First-principles data

- Cu3In2RhO6 (space group C2/m): DFT (PBEsol) mean Rh–neighbor distance (6 nearest neighbors) 2.037 Å, mean In–neighbor distance (6 nearest neighbors) 2.187 Å